formula; space group; case; functional; result
Au2Ta2N; P-3m1, #164; -; DFT-r2SCAN; calculated band gap 0.00 eV
ordered Na2LiO5S; I4/mmm, #139; -; DFT-r2SCAN; magnetic moment per atom 0.00 μB/atom
scandium aluminate perovskite (112) surface; -; against: SiC; band alignment (HSE06, as a correction to r²SCAN); "HSE06 conduction band offset relative to cubic SiC 2.56 eV; valence-band discontinuity ΔEv seen by holes from cubic SiC (HSE06 hybrid functional) 1.79 eV; lowest carrier injection barrier from cubic-phase SiC calculated with HSE06 for the lowest-energy facet 1.79 eV"
Al8SrNa7O15N; P1, #1; -; DFT-r2SCAN; K0 86 GPa
Ge5O(AsO4)6; R-3; -; DFT-r2SCAN; "mass density 3.97 g/cm3; energy relative to competing phases 18 meV/atom; cohesive energy (E_coh) 4.41 eV/atom"
AlZnSbTe; R3m, #160; -; HSE06+D3; "calculated smallest direct band-gap energy Eg,dir 2.16 eV; calculated band gap in the presence of spin-orbit coupling 1.91 eV; mass density 5.10 g/cm3; energy relative to competing phases 11 meV/atom"
TiCu2BaS4; P3_121, #152; -; DFT-HSE06; magnetic moment per atom 0.00 μB/atom
PtCoGe2; Pmn2_1, #31; -; DFT-r2SCAN; E_f -0.27 eV/atom
Ga3Pt4Ge4; P6_3mc, #186; -; DFT-r2SCAN; magnetic moment per atom 0.00 μB/atom
Hg23Mg7CuGdTe32; Cm, #8; -; r²SCAN+rVV10; E_f -0.38 eV/atom
calcium diazenide; I4/mmm, #139; -; DFT-r2SCAN; V/N 12.8 Å3/atom
ordered In0.5Ga0.5As; P-42c, #112; neutral In monovacancy, In-rich; r²SCAN+rVV10; energy of formation 3.48 eV
MoW3Ta3LaS14 (0001) surface; P-6, #174; -; r²SCAN+rVV10; surface energy σ 0.55 J/m2
CuYOBr2; P4/nmm, #129; -; DFT-r2SCAN; "G-modulus 16 GPa; Young's modulus 38 GPa"
CuCaN; P4_2/mmc, #131; -; DFT-r2SCAN; "mass density 4.30 g/cm3; energy relative to competing phases -62 meV/atom; cohesive energy (E_coh) 4.25 eV/atom"
TaLa3O7; Pnma, #62; -; DFT-HSE06; V/N 15.1 Å3/atom